Simulation summary

## AlSiTaO6 (P4_2nm)
DFT-r2SCAN results
density ρ: 6.492 g/cc
average nearest-neighbor distance ⟨dNN⟩: 1.822 Å
lattice parameter a: 4.447 Å
c-axis length: 8.588 Å
average nearest-neighbor distance at the 6-coordinate Si site: 1.797 Å